1. P42/mnm SnO2 containing 5.7×10²⁰ Zr atoms/cm³ in place of 2.08% of the Sn atoms, periodic dopants in charge state q = 0, undoped lattice parameters from r2SCAN, w/o SOC: TASK on r2SCAN geometries (remark: not checked against measurements) theoretical bandgap of the undoped material 2.654 eV, theoretical HOMO–LUMO gap of the doped supercell over the sampled k-points 2.748 eV
2. freestanding (101)-oriented ZrO2 thin film 6 cation layers thick, cut from the ferroelectric orthorhombic Pca2_1 phase, polarization along c, 1 OH⁻ adsorbed on the positive surface and 1 H⁺ on the negative surface per 37 Å² cell: r2SCAN on r2SCAN+rVV10 geometries (remark: not checked against measurements; sensitive to the arrangement of H) E_vac(P+ face) − E_vac(P− face) -0.01 eV
3. amorphous SiO2 with 4.1 OH per 100 Å² of surface, reaction O-H* + Ru(chd)(CO)3 → O-Ru(CO)3(chd·H)* (Ru(chd)(CO)3 = tricarbonyl(1,3-cyclohexadiene)ruthenium) at a full inhibitor layer of bis(dimethylamino)dimethylsilane (bound by SiMe2(NMe2)2 + H* → SiC4H12N* + C2H7N; 2.1 per nm²), 10 Pa gas pressure, 1.45 nm² cell: transition-state theory on r2SCAN+rVV10 (remark: not checked against measurements; from a constrained structure, not a true saddle; one patch of a glass that a learned potential made; the final products' energy is unknown; the slab has a lower form; with estimated vibrations) log10 of the net rate per site in s⁻¹ at 150 °C, for this reaction in the absence of competing ones -46.1, log10 of the net rate per site in s⁻¹ at 250 °C, for this reaction in the absence of competing ones -37.6, log10 of the net rate per site in s⁻¹ at 350 °C, for this reaction in the absence of competing ones -31.8
4. [Ti(C6H5O)(OH)3(H2O)] dissolved in water, distorted trigonal bipyramidal, singlet, ligand bound by 1 phenolic O; ligand, in any protonation state: phenolate: ωB97M-V/SMD//B3LYP-D4 with no outer waters Ti IAO atomic charge 1.51 e, intrinsic atomic orbital charge on the phenolate ligand -0.45 e, average intrinsic atomic orbital (IAO) charge per OH ligand -0.40 e, q_IAO(H2O ligand) 0.13 e, IAO partial charge of the most positively charged hydrogen atom 0.430 e
5. gas-phase dissociative ionization e⁻ + CH2NHMe → CH3NHCH + H⁺ + 2 e⁻, parent molecule: methylaminomethyl radical: ωB97M-V//ωB97X-D3(BJ) (remark: not checked against measurements) thermochemical threshold Eth(0 K) 16.41 eV
6. BaAg5 [P6/mmm], r2SCAN structure: r2SCAN + Boltzmann transport with a constant relaxation time (remark: this method missed its lab check on Hall coefficients for a constant mean free path; a component's sign depends on the scattering that is assumed; so anisotropic that a polycrystal's value can lie far from the mean) normal Hall coefficient at 295 K (low field along a, negative for n-type conduction) 0.784 ×10⁻¹⁰ m³/C, ordinary Hall resistivity per unit field ρH/B at 295 K for weak B along c (negative for electron-like conduction) -4.93 ×10⁻¹⁰ m³/C, ordinary ⟨RH⟩ (295 K, B → 0, orientation average) -1.12 ×10⁻¹⁰ m³/C
7. rutile TiO2 with 1 Ga for Ti and 1 V for Ti in 8 formula units, lowest arrangement found, stress-free, space group P1: r2SCAN+rVV10 (remark: not checked against measurements) average bond length at the Ti sites 1.936 Å, minimum first-shell bond length R_min of Ti 1.805 Å, effective co-ordination number of titanium 5.6, largest deviation of Ti from its ideal lattice site 0.21 Å, average bond length at the V sites 1.790 Å, minimum first-shell bond length R_min of V 1.718 Å
8. gas-phase reaction PdF2 → PdF + F: r2SCAN-D4//PBE0-D3(BJ) (remark: not checked against measurements; spin-orbit coupling is treated only roughly; a ground state's spin is unsure) ΔH_diss(298 K) of the bond 334.4 kJ/mol